Computed values

Within r2SCAN+rVV10 with PBEsol's Born charges and ε∞, rutile TiO2 with 2 Sc for Ti and 1 O vacancy in 8 formula units (lowest arrangement found, (110) film at +2% biaxial strain, space group Imm2, the ideal rutile cell's axes a ≤ b, single domain at 0 K and fixed strain) (remark: this method missed its lab check; functionals disagree on whether it's polar; for one orientation of the dopants; undoped rutile TiO2 comes out much too soft) is found to have a large-signal out-of-plane permittivity over ±1 MV/cm of 22.8, an out-of-plane ΔP at 1 MV/cm (stiffer polarity) of 1.84 μC/cm² and an ESD (1 MV/cm, field normal to film, stiffer sense) of 0.91 J/cm³.

Within r2SCAN+rVV10 with PBEsol's Born charges and ε∞, rutile TiO2 with 1 Zr for Ti in 8 formula units ((001) film at 0% biaxial strain, space group C2/m, the ideal rutile cell's axes a ≤ b, single domain at 0 K and fixed strain) (remark: this method missed its lab check; undoped rutile TiO2 comes out much too soft) is found to have a large-signal out-of-plane permittivity over ±1 MV/cm of 213, an out-of-plane induced polarization at 1 MV/cm of 18.73 μC/cm² and a volumetric energy storage density (ESD) at 1 MV/cm applied across the film thickness of 8.71 J/cm³.

a SrTiO3-based perovskite alloy with 4 Y on the Sr sublattice and 4 Al on the Ti sublattice per 8 formula units (one SQS supercell relaxed to zero stress, P1 symmetry, a_pc ≤ b_pc ≤ c_pc, monodomain, fixed-strain response at T = 0 K) was studied in r2SCAN+rVV10 with PBEsol's Born charges and ε∞ (remark: this method missed its lab check; the cell is polar, so this may be a frozen ferroelectric's response; omits the quantum motion that keeps real SrTiO3 non-polar), where its a-axis relative permittivity between −1 and +1 MV/cm equals 49.0, its electric-field-induced polarisation at 1 MV/cm along the stiffer of the ±a directions equals 4.23 μC/cm², its W_st (1 MV/cm, E ∥ a, stiffer sense) equals 2.06 J/cm³, its induced polarization P_ind (1 MV/cm, E ∥ a, softer sense) equals 4.26 μC/cm² and its stored energy density ∫E dP from 0 to 1 MV/cm along a, in the softer sense equals 2.08 J/cm³.

oxygen-deficient Sc-doped rutile TiO2 (2 Ti-site Sc and 1 O vacancy in 8 f.u.) ((101) film with in-plane lattice fixed to MoO2, most favorable arrangement found, P1 symmetry, in the ideal rutile frame, one domain, fixed-cell response at 0 K) was studied in r2SCAN+rVV10 with PBEsol's Born charges and ε∞ (remark: this method missed its lab check; undoped rutile TiO2 comes out much too soft), where its large-signal out-of-plane permittivity over ±1 MV/cm equals 37.4, its out-of-plane ΔP at 1 MV/cm (stiffer polarity) equals 3.21 μC/cm² and its ESD (1 MV/cm, field normal to film, stiffer sense) equals 1.59 J/cm³.

Sr4Ti3O10:Zr (Ruddlesden-Popper structure, 1 Zr in place of Ti per 2 f.u.) (stress-free, space group C2/m, the ideal Ruddlesden-Popper cell's axes a ≤ b, single domain at 0 K and fixed strain) was studied in DFT-PBEsol (remark: the same calculation in r2SCAN+rVV10 missed its lab check), where its effective dielectric constant along the b axis over a ±1 MV/cm field range equals 140, its field-induced polarization along b at 1 MV/cm equals 12.30 μC/cm² and its W_st (1 MV/cm, E ∥ b) equals 4.79 J/cm³.

rutile-type TiO2 ((001)-oriented film under -0.5% biaxial strain, space group P42/mnm, axes of the ideal rutile cell with a ≤ b, single domain, 0 K, constant strain) was studied in DFT-PBEsol (remark: the same calculation in r2SCAN+rVV10 missed its lab check; its symmetry isn't settled; undoped rutile TiO2 comes out much too soft), where its large-signal out-of-plane permittivity over ±1 MV/cm equals 385, its out-of-plane induced polarization at 1 MV/cm equals 34.04 μC/cm² and its volumetric energy storage density (ESD) at 1 MV/cm applied across the film thickness equals 11.91 J/cm³.

perovskite (SrTiO3)_8 containing 4 substitutional Sn at Ti positions (one quasi-random cell, stress-free, space group Cc, pseudocubic axes a ≤ b ≤ c, single domain at 0 K and fixed strain) was studied in DFT-PBEsol (remark: the same calculation in r2SCAN+rVV10 missed its lab check; seems to include a switch that may be irreversible; the cell is polar, so this may be a frozen ferroelectric's response; its symmetry isn't settled; omits the quantum motion that keeps real SrTiO3 non-polar), where its a-axis relative permittivity between −1 and +1 MV/cm equals 91.1, its electric-field-induced polarisation at 1 MV/cm along the stiffer of the ±a directions equals 4.35 μC/cm², its W_st (1 MV/cm, E ∥ a, stiffer sense) equals 2.01 J/cm³, its induced polarization P_ind (1 MV/cm, E ∥ a, softer sense) equals 11.61 μC/cm² and its stored energy density ∫E dP from 0 to 1 MV/cm along a, in the softer sense equals 3.63 J/cm³.

Within r2SCAN+rVV10 with PBEsol's Born charges and ε∞, a SrTiO3-based perovskite alloy with 1 La on the Sr sublattice and 1 N on the O sublattice per 8 formula units (lowest-energy configuration found, zero stress, space group P1, pseudocubic axes a ≤ b ≤ c, single-domain response at 0 K and constant strain) (remark: this method missed its lab check; functionals disagree on whether it's polar; seems to include a switch that may be irreversible; the cell is polar, so this may be a frozen ferroelectric's response; omits the quantum motion that keeps real SrTiO3 non-polar) is found to have a dielectric constant along c between fields of ±1 MV/cm of 253, an electric polarisation induced by a 1 MV/cm field in the less polarisable sense of the c axis of 13.75 μC/cm², a W_st at 1 MV/cm (along c, stiffer sense) of 5.47 J/cm³, a ΔP_c at 1 MV/cm (E ∥ c, softer sense) of 30.80 μC/cm² and an energy stored per unit volume at 1 MV/cm with the field along c in the more easily polarised sense of 6.11 J/cm³.

perovskite-type BaZrO3 ((110) film at -2% biaxial strain, space group Imma, pseudocubic axes a ≤ b, single domain at 0 K and fixed strain) was studied in DFT (LDA) (remark: not checked against measurements), where its large-signal out-of-plane permittivity over ±1 MV/cm equals 41.9, its out-of-plane induced polarization at 1 MV/cm equals 3.62 μC/cm² and its volumetric energy storage density (ESD) at 1 MV/cm applied across the film thickness equals 1.82 J/cm³.

rutile TiO2 with 1 Sc for Ti and 1 interstitial Li in 8 formula units (lowest arrangement found, stress-free, space group P-1, the ideal rutile cell's axes a ≤ b, single domain at 0 K and fixed strain) was studied in DFT (LDA) (remark: the same calculation in r2SCAN+rVV10 missed its lab check; functionals disagree on whether it's polar; undoped rutile TiO2 comes out much too soft), where its dielectric constant along c between fields of ±1 MV/cm equals 130, its P_ind along c (E = 1 MV/cm) equals 11.45 μC/cm² and its stored energy density ∫E dP from 0 to 1 MV/cm along c equals 5.38 J/cm³.

perovskite (SrTiO3)_4 containing 3 substitutional Ba at Sr positions (lowest arrangement found, (110) film at 0% biaxial strain, space group Pm, pseudocubic axes a ≤ b, single domain at 0 K and fixed strain) was studied in DFT (LDA) (remark: the same calculation in r2SCAN+rVV10 missed its lab check; for one orientation of the dopants; seems to include a switch that may be irreversible; the cell is polar, so this may be a frozen ferroelectric's response; omits the quantum motion that keeps real SrTiO3 non-polar), where its large-signal out-of-plane permittivity over ±1 MV/cm equals 314, its out-of-plane ΔP at 1 MV/cm (stiffer polarity) equals 6.64 μC/cm² and its ESD (1 MV/cm, field normal to film, stiffer sense) equals 3.01 J/cm³.

Hf-substituted rutile TiO2 (1 Hf_Ti per 8-f.u. cell) (pseudomorphic (110) layer on RuO2, SG Cm, ideal rutile axes a ≤ b, monodomain, 0 K, const. strain) was studied in r2SCAN+rVV10 with PBEsol's Born charges and ε∞ (remark: this method missed its lab check; functionals disagree on how polar it is; for one orientation of the dopants; seems to include a switch that may be irreversible; the cell is polar, so this may be a frozen ferroelectric's response; its symmetry isn't settled; undoped rutile TiO2 comes out much too soft), where its large-signal out-of-plane permittivity over ±1 MV/cm equals 312, its out-of-plane ΔP at 1 MV/cm (stiffer polarity) equals 23.50 μC/cm² and its ESD (1 MV/cm, field normal to film, stiffer sense) equals 7.70 J/cm³.

oxygen-deficient Al-doped rutile TiO2 (2 Ti-site Al and 1 O vacancy in 16 f.u.) (lowest arrangement found, (100) film at -2% biaxial strain, space group Cm, the ideal rutile cell's axes, single domain at 0 K and fixed strain) was studied in r2SCAN+rVV10 with PBEsol's Born charges and ε∞ (remark: this method missed its lab check; the rutile cell can't hold a distortion that may lower it; undoped rutile TiO2 comes out much too soft), where its large-signal out-of-plane permittivity over ±1 MV/cm equals 76.3, its out-of-plane ΔP at 1 MV/cm (stiffer polarity) equals 6.48 μC/cm² and its ESD (1 MV/cm, field normal to film, stiffer sense) equals 3.14 J/cm³.

Within DFT-PBEsol, perovskite (BaTiO3)_8 containing 3 substitutional Ca at Ba positions (one quasi-random cell, stress-free, space group Pmm2, pseudocubic axes a ≤ b ≤ c, single domain at 0 K and fixed strain) (remark: the same calculation in r2SCAN+rVV10 missed its lab check; the perovskite cell's tilts and polarity may come from its cation order; the cell is polar, so this may be a frozen ferroelectric's response) is found to have an a-axis relative permittivity between −1 and +1 MV/cm of 131, an a-axis polarisation induced by a field of 1 MV/cm of 11.53 μC/cm² and an energy storage density at 1 MV/cm along the a axis of 5.13 J/cm³.

rutile TiO2 ((111) film strained 25% of the way to the lattice of IrO2, space group C2/m, the ideal rutile cell's axes a ≤ b, single domain at 0 K and fixed strain) was studied in DFT-PBEsol (remark: the same calculation in r2SCAN+rVV10 missed its lab check; its symmetry isn't settled; undoped rutile TiO2 comes out much too soft), where its large-signal out-of-plane permittivity over ±1 MV/cm equals 342, its out-of-plane induced polarization at 1 MV/cm equals 30.20 μC/cm² and its volumetric energy storage density (ESD) at 1 MV/cm applied across the film thickness equals 11.77 J/cm³.

anatase-type TiO2 containing 1 oxygen vacancy and 2 Ti-site Al for every 8 formula units (lowest arrangement found, (001) film at +2% biaxial strain, space group P-1, the ideal anatase cell's axes a ≤ b, single domain at 0 K and fixed strain) was studied in DFT-PBEsol (remark: the same calculation in r2SCAN+rVV10 missed its lab check), where its large-signal out-of-plane permittivity over ±1 MV/cm equals 16.3, its out-of-plane induced polarization at 1 MV/cm equals 1.35 μC/cm² and its volumetric energy storage density (ESD) at 1 MV/cm applied across the film thickness equals 0.68 J/cm³.

Within DFT-PBEsol, RP-phase Ca4Hf3O10 (stress-free, space group P21/c, the ideal Ruddlesden-Popper cell's axes a ≤ b, single domain at 0 K and fixed strain) (remark: not checked against measurements; the Ruddlesden-Popper cell can't hold tilts that may lower it) is found to have an effective dielectric constant along the b axis over a ±1 MV/cm field range of 23.6, a field-induced polarization along b at 1 MV/cm of 2.00 μC/cm² and a W_st (1 MV/cm, E ∥ b) of 1.00 J/cm³.

Sn-substituted anatase TiO2 (1 Sn on Ti sites per 8 formula units) (single-domain P-42m film, (001) orientation, biaxial strain of -2%, a ≤ b along the ideal anatase axes, fixed cell at 0 K) was studied in r2SCAN+rVV10 with PBEsol's Born charges and ε∞ (remark: this method missed its lab check; its symmetry isn't settled), where its large-signal out-of-plane permittivity over ±1 MV/cm equals 23.0, its out-of-plane induced polarization at 1 MV/cm equals 1.95 μC/cm² and its volumetric energy storage density (ESD) at 1 MV/cm applied across the film thickness equals 0.98 J/cm³.

Within DFT-PBEsol, Te-substituted rutile TiO2 (3 Te_Ti per 8-f.u. cell) (one quasi-random cell, stress-free, space group C2, the ideal rutile cell's axes a ≤ b, single domain at 0 K and fixed strain) (remark: the same calculation in r2SCAN+rVV10 missed its lab check; the cell is polar, so this may be a frozen ferroelectric's response; undoped rutile TiO2 comes out much too soft) is found to have a dielectric constant along c between fields of ±1 MV/cm of 91.3, a P_ind along c (E = 1 MV/cm) of 7.99 μC/cm² and a stored energy density ∫E dP from 0 to 1 MV/cm along c of 3.95 J/cm³.

Within r2SCAN+rVV10 with PBEsol's Born charges and ε∞, perovskite SrTiO3 with 1 Ga for Ti and 1 Nb for Ti in 8 formula units (lowest arrangement found, stress-free, space group P1, pseudocubic axes a ≤ b ≤ c, single domain at 0 K and fixed strain) (remark: this method missed its lab check; seems to include a switch that may be irreversible; the cell is polar, so this may be a frozen ferroelectric's response; omits the quantum motion that keeps real SrTiO3 non-polar) is found to have a dielectric constant along c between fields of ±1 MV/cm of 173, an electric polarisation induced by a 1 MV/cm field in the less polarisable sense of the c axis of 12.87 μC/cm², a W_st at 1 MV/cm (along c, stiffer sense) of 4.28 J/cm³, a ΔP_c at 1 MV/cm (E ∥ c, softer sense) of 17.58 μC/cm² and an energy stored per unit volume at 1 MV/cm with the field along c in the more easily polarised sense of 4.46 J/cm³.

a rutile TiO2 supercell (8 formula units) with 1 Sc and 1 P substituting for Ti atoms (single-domain Cm phase, lowest-energy configuration sampled, clamped at its stress-free lattice, 0 K, parent rutile axes ordered a ≤ b) was studied in DFT-PBEsol (remark: the same calculation in r2SCAN+rVV10 missed its lab check; the cell is polar, so this may be a frozen ferroelectric's response; undoped rutile TiO2 comes out much too soft), where its effective dielectric constant along the b axis over a ±1 MV/cm field range equals 130, its change in b-axis polarization from 0 to 1 MV/cm, for the stiffer sign of the field equals 9.38 μC/cm², its energy storage density at 1 MV/cm along b, in the stiffer direction equals 4.31 J/cm³, its induced polarization along b at 1 MV/cm for the field polarity with the larger response equals 13.51 μC/cm² and its stored energy density U under an electric field of 1 MV/cm in the more polarizable sense along b equals 6.42 J/cm³.

SrHfO3 (perovskite, 8 f.u.) with 1 Ga-for-Hf and 1 Ta-for-Hf substitutions (lowest arrangement found, stress-free, space group P-1, pseudocubic axes a ≤ b ≤ c, single domain at 0 K and fixed strain) was studied in r2SCAN+rVV10 with PBEsol's Born charges and ε∞ (remark: not checked against measurements), where its dielectric constant along c between fields of ±1 MV/cm equals 32.5, its P_ind along c (E = 1 MV/cm) equals 2.79 μC/cm² and its stored energy density ∫E dP from 0 to 1 MV/cm along c equals 1.39 J/cm³.

anatase-type TiO2 containing 1 oxygen vacancy and 2 Ti-site La for every 24 formula units (lowest arrangement found, stress-free, space group Pmm2, the ideal anatase cell's axes a ≤ b, single domain at 0 K and fixed strain) was studied in DFT-PBEsol (remark: the same calculation in r2SCAN+rVV10 missed its lab check; the anatase cell is partly reconstructed; the cell is polar, so this may be a frozen ferroelectric's response), where its a-axis relative permittivity between −1 and +1 MV/cm equals 66.5, its a-axis polarisation induced by a field of 1 MV/cm equals 5.80 μC/cm² and its energy storage density at 1 MV/cm along the a axis equals 2.88 J/cm³.

Within DFT (LDA), perovskite (CaTiO3)_8 containing 5 substitutional Zr at Ti positions (one SQS supercell relaxed to zero stress, P1 symmetry, a_pc ≤ b_pc ≤ c_pc, monodomain, fixed-strain response at T = 0 K) (remark: not checked against measurements; the cell is polar, so this may be a frozen ferroelectric's response; r2SCAN+rVV10 overestimates undoped CaTiO3's permittivity) is found to have an a-axis relative permittivity between −1 and +1 MV/cm of 53.0, an electric-field-induced polarisation at 1 MV/cm along the stiffer of the ±a directions of 4.59 μC/cm², a W_st (1 MV/cm, E ∥ a, stiffer sense) of 2.30 J/cm³, an induced polarization P_ind (1 MV/cm, E ∥ a, softer sense) of 4.61 μC/cm² and a stored energy density ∫E dP from 0 to 1 MV/cm along a, in the softer sense of 2.30 J/cm³.